DFT results

| formula | symmetry | theory | remark | mixing enthalpy with respect to P21/c LiH4PCO3 and P21/c LiH4AsCO3 [meV per atom] |
|---|---|---|---|---|
| Li4H16AsP3C4O12 | P1 | MACE-MPA-0+D3(BJ) (machine-learned potential) | doubtful: the cell isn't fully relaxed | 0.463 |
| Li4H16As3PC4O12 | P1 | r²SCAN+D3(BJ) | doubtful: the cell isn't fully relaxed | 0.450 |
| Li2H8AsPC2O6 | P2_1 | SCAN+rVV10 | doubtful: it includes the strain energy of another functional's geometry | 0.871 |